According to DFT (PBEsol), Sn substituting for Ga (site 2 of 2) in ScInGa2O6 in R3 (25% Sn) (remark: doubtful) has a net spin moment of the cell of 0.053 μB and a largest spin moment on one atom of 0.014 μB.
According to DFT (PBEsol), Sb substituting for S (next to 5 La) in α-lanthanum disulphide (1 in 16) (remark: doubtful: the moment doesn't fit the electron count, so bands are partly filled on this k-mesh) has a net spin moment of the cell of 0.782 μB and a largest spin moment on one atom of 0.192 μB.
According to DFT-LDA, Ge substituting for P (site 1 of 2) in Al$_5$P$_2$As$_2$Sb in Imm2, No. 44 (1 in 6) (remark: doubtful) has a net spin moment of the cell of 0.436 μB and a largest spin moment on one atom of 0.098 μB.
At the hybrid DFT (HSE06) level, Ti substituting for V in MnVO4 in Cmmm (25% Ti) shows a net spin moment of the cell of 15 μB and a largest spin moment on one atom of 2.652 μB.